Q: What does DFT (r2SCAN) give for LaYGaAl (Amm2, orthorhombic)?
A: The local magnetic moment on La is 0.06 μB and the local magnetic moment on Y is 0.08 μB.

Q: What does DFT (r2SCAN) give for MnPt15In4 (P4/mmm, tetragonal)?
A: The local magnetic moment on Mn is 4.07 μB.